First-principles data

HSE06 on r2SCAN geometries predicts that an O atom (bonded to 2 In and 1 Zn; 2.89 Å from the defect) at interstitial H (charge -1; as a hydroxyl; nearest metals Ga at 2.3 Å, In at 2.7 Å, In at 2.8 Å, In at 3.1 Å and Ga at 3.2 Å) in amorphous In-Ga-Zn oxide (In:Ga:Zn = 2:3:1) (remark: such values missed their lab check; a learned potential made the glass; it may ionize in a larger cell; metals trap two of the electrons, and in HSE06 such forms are almost never as stable as charge +1) has a quadrupole coupling C_Q of ¹⁷O of 3.67 MHz.
harmonic transition-state theory on RPBE//rev-vdW-DF2 gives the reaction Mo(CH2CHCH2)Cp(CO)2* → Mo(cyclo[CCHCHCHCH])(CH2CHCH2)(CO)2* + H* on Mo(321) precovered with 6.6 CO per nm² (1.67 nm² cell) (remark: an adsorbate's ring lies on the surface, and has nearly left its metal; the barrier may be far too high, as the path may not begin at the reactant's lowest pose; the barrier may be too low, as DFT didn't follow the whole path; may be too fast, as any rise to the separated fragments isn't counted) a log10 of the forward rate constant in s⁻¹ (200 °C) of -1.3, a log10 of the forward rate constant in s⁻¹ (300 °C) of 1.4 and a log10 of the forward rate constant in s⁻¹ (400 °C) of 3.3.
PBEsol ΔSCF on r2SCAN+rVV10 geometries predicts that a C atom (bonded to 3 H and N; one of 6 alike) of intact adsorbed SiH(NMe2)3 on dried a-SiO2 slab with a free OH coverage of 1.4 nm⁻² and strained Si exposed at the surface (coverage 0.69 per nm²) (remark: its lab check passed, but had no case like this; one small patch, and a learned potential made the glass; the surface is metastable, as it has a lower form; at best metastable, as a reacted form is lower) has a core-level C 1s binding energy (from the vacuum level of the adsorbate-free surface, calibrated to one measured line) of 291.96 eV.
rev-vdW-DF2 on r2SCAN+rVV10 geometries gives one CO molecule in amorphous TiSi2O6 (at one cell's bottleneck, in a ring of 3 Ti, 4 Si and 7 O atoms, centred 2.13 Å from the nearest atom of the undisturbed glass, closest contact C to O 2.46 Å) (remark: not checked against measurements; a learned potential made the glass) a barrier to permeation (highest point of the easiest path through the glass, relative to the free gas) of 1.27 eV.